We ran GFN1-xTB (tight binding) on orthorhombic ZrS3 (Cmcm) (+1% uniaxial strain along [001]) (remark: doubtful: it relaxed to a cell whose proportions differ from the given one's by over 8%) and found that its electron effective mass is 0.58 m_0.